First-principles data

- CsTlTe2 in I4/mcm: r2SCAN+rVV10 energy above hull 11 meV/atom, cohesive energy 2.73 eV/atom, density 6.24 g/cm³, formation energy with spin-orbit coupling -0.697 eV/atom
- C18H10Cd2N4O12 in C2/m: HSE06 theoretical band gap 2.58 eV
- BaLaGe2 in Cmcm: r2SCAN bulk modulus 43 GPa
- CsHg2F7 in Cmmm: HSE06 sizes of the largest moments within atomic spheres (F) 0.33 μB, sizes of the largest moments within atomic spheres (Hg) 0.32 μB
- La2MgPd4Zn3 in P-4m2: r2SCAN reflectance (450 nm) 48 %, reflectance (550 nm) 54 %, reflectance (633 nm) 63 %, reflectance (650 nm) 65 %
- orthorhombic osmium hexafluoride: r2SCAN+rVV10 hole mass (along c) 15 m_e, hole mass (along a) 33 m_e
- BiGa2Al(BO3)4 in C2: r2SCAN field gradient Vzz (Bi) -13.3 ×10²¹ V/m², field gradient's asymmetry (Bi) 0.25, quadrupole coupling size (Bi) 135 MHz, highest NQR line (Bi) 22.5 MHz, field gradient Vzz (Ga) -1.40 ×10²¹ V/m², field gradient's asymmetry (Ga) 0.66
- Ca3PtSn5 in P-62m: r2SCAN nearest neighbours (Pt–Sn) 2.89 Å, nearest neighbours (Ca–Pt) 3.06 Å, nearest neighbours (Sn–Sn) 3.06 Å